Computed values

Task: estimate the DFT-r2SCAN result for MnCaSrP2 (Cc).
Answer: ΔHf -1.1 eV/atom

Q: What does r2SCAN+rVV10 give for ordered PdBr0.4Cl1.6 (C2/m)?
A: The ΔHf is -0.6 eV/atom.